Crystal & Space group & Case & Functional & Remark & ²⁷Al nuclear quadrupole coupling constant (NQCC) [MHz] \\
\hline
wurtzite AlN & P63mc & Hg on Al's site, charge +1, spin 1, about Cs symmetry, nucleus: Al with 4 N at 1.87 to 1.89 Å, 1.89 Å from the atom with the most spin, mean of 2 alike & PBEsol on HSE06 geometries & the sign means little, as η is near 1 & 2.99 \\